crystal, space group, theory, imaginary dielectric function ε2 (interband only) at 0.5 eV, imaginary dielectric function ε2 (interband only) at 0.75 eV, imaginary dielectric function ε2 (interband only) at 1 eV, imaginary dielectric function ε2 (interband only) at 1.25 eV, imaginary dielectric function ε2 (interband only) at 1.5 eV, imaginary dielectric function ε2 (interband only) at 2 eV
ScNi2Al5, I4/mmm, DFT (r2SCAN), 68, 31, 21, 20, 20, 19